Simulation summary

- rhombohedral Bi₂SnK₂Rb₂ (R3̄m, #166): DFT (LDA) mean density of states in a window of roughly ±0.2 eV centred on EF 1.016 states/eV per atom
- orthorhombic lead(II,IV) oxide (Pbam, #55), under 9 GPa pressure: DFT-HSE06 (remark: doubtful) me* 0.44 m_e
- tetragonal In₃Y₂Ce (P4/mmm, #123): PBEsol+U+SOC calculated band gap 0.00 eV
- monoclinic ordered MgHfPt₂Sb₀.₅As₁.₅ (C2, #5): DFT-r2SCAN formation energy -0.92 eV per atom
- HgFeRh4Al2 (P4/mmm): PBEsol+DMFT maximum dynamically screened moment of a d shell in the paramagnetic state 3.002 μ_B, largest instantaneous d-shell magnetic moment 3.131 μ_B
- SiTe2 (I4/mcm), at 1.5 GPa: DFT (LDA) calculated band gap 0.00 eV
- trigonal Pd₃Mn₂Ge (P3̄m1, #164), under 6 GPa pressure: r2SCAN+SOC calculated band gap 0.00 eV
- monoclinic ordered Al₀.₅Ga₀.₅Se (Cm, #8): rVV10 mean atomic volume 25.8 A^3/atom
- triclinic AgCuAs₂O₄ (P1, #1): GW (G0W0@PBEsol) calculated direct band gap 3.296 eV
- Ba2LaIrO6 (C2/m), +1% biaxial strain in the (001) plane: vdW-DF2 magnetic moment per atom 0.20 μB per atom
- chalcopyrite CuBSe₂ (I4̄2d, #122): DFT-HSE06 me* 0.39 m_e
- monoclinic Re₄NbTa₂ (C2/m, #12): DFT-PBEsol lowest q = 0 optical phonon frequency ν_opt (minus sign if imaginary) 107.5 cm⁻¹
- Cd3HgS2Te2 (Pm): PBEsol+D3(BJ) (remark: doubtful: it includes the strain energy of another functional's geometry) formation energy -0.34 eV per atom
- orthorhombic CuMo (Pmma, #51): DFT-r2SCAN mean density of states in a window of roughly ±0.2 eV centred on EF 0.683 states/eV per atom, ⟨vF⟩ 3.952 10⁵ m/s
- Cu4PbSiS4Se2 (Cm), -3.6% biaxial strain in the (001) plane, other dimensions held: SevenNet-0 (machine-learned potential) E_strained − E_unstrained 22.07 meV per atom, half-trace of the in-plane stress tensor (compression negative) -4.574 GPa
- MgMnSe2 (P-4m2): DFT-PBEsol elastic stiffness coefficient c33 61.18 GPa, elastic stiffness coefficient c44 19.30 GPa, largest single-site spin moment (m_max) 4.278 μ_B, magnetocrystalline anisotropy energy (positive for an easy axis) 0.026 meV per atom, magnetocrystalline anisotropy energy density (positive for an easy axis) 0.162 MJ/m³, μ_orb of the most magnetic element 0.012 μ_B